Calculated properties

Ga4PAs3 in Amm2 by PBE → volume 23.0 Å³/atom
Ga$_2$AuBi$_3$ in P6/mmm by PBEsol → volume 24.8 Å³/atom